DFT results

Task: estimate the DFT-r2SCAN result for a substitutional manganese impurity at the rhodium site in AuBa6Pd2Rh (R3) (1/4 substitution).
Answer: density of states within about 0.4 eV of the Fermi level 0.631 states/eV per atom, spin polarisation near the Fermi level -5.81 %, net spin moment of the cell 4.794 μB and largest spin moment on one atom 4.284 μB

Task: estimate the DFT-PBEsol result for YRu2Zn2C (P4/mmm).
Answer: density of states within about 0.4 eV of the Fermi level 0.477 states/eV per atom, shear modulus (Hill average) 90.73 GPa, Young's modulus (Hill average) 232.4 GPa, elastic constant C11 391.0 GPa, elastic constant C12 97.05 GPa and elastic constant C13 102.0 GPa

Task: estimate the BLYP result for AuCoSn4 (P4/mmm).
Answer: density of states within about 0.4 eV of the Fermi level 0.645 states/eV per atom

Q: What does r²SCAN+rVV10 give for a substitutional aluminum impurity at the gallium site in CrGa2Ir (Fm-3m) (1/16 substitution)?
A: The density of states within about 0.4 eV of the Fermi level is 0.373 states/eV per atom, the spin polarisation near the Fermi level is 55.49 %, the net spin moment of the cell is 26.53 μB and the largest spin moment on one atom is 3.372 μB.

Task: estimate the DFT-r2SCAN result for a neutral W vacancy (next to 2 Mo, 1 Nb and 5 W) in NbW5Mo2 (C2/m) (24-atom cell).
Answer: density of states within about 0.4 eV of the Fermi level 0.555 states/eV per atom

Task: estimate the DFT (LDA) result for a substitutional tantalum impurity at the titanium site in BRh6Ti2 (Fm-3m) (1/8 substitution).
Answer: density of states within about 0.4 eV of the Fermi level 0.537 states/eV per atom

Q: What does optB88-vdW give for a substitutional bismuth impurity at the nickel site in HfNi2Si2 (I4/mmm) (25% Bi-doped)?
A: The density of states within about 0.4 eV of the Fermi level is 0.470 states/eV per atom.

Q: What does r²SCAN+rVV10 give for a neutral platinum-on-sulfur antisite defect (site 6 of 6) in HfNbPtS6 (P3m1) (calculated in a cell of 36 atoms)?
A: The density of states within about 0.4 eV of the Fermi level is 0.282 states/eV per atom.